4H-silicon carbide, chlorine-boron pair (Cl<sub>C</sub>–B<sub>C</sub>), 4H polytype, charge -1, spin 1/2, on the hexagonal site of C and the quasi-cubic site of C, about C1 symmetry, nucleus: Si with 4 C at 1.89 to 1.90 Å and 1 Si at 2.64 Å, 2.64 Å from the atom with the most spin by DD-PBE0 on HSE06 geometries → spin density integrated over the atom's Voronoi cell 0.058 electrons
monoclinic HfO2 (space group P21/c), F on O's site next to Sr on Hf's site, charge 0, spin 1/2, on the O site with 3 Hf at a mean 2.08 Å, about C1 symmetry, nucleus: Hf with 7 O at 2.02 to 2.43 Å, 2.03 Å from the atom with the most spin by DD-PBE0 on HSE06 geometries (remark: this charge is never the stable one) → spin density integrated over the atom's Voronoi cell -0.015 electrons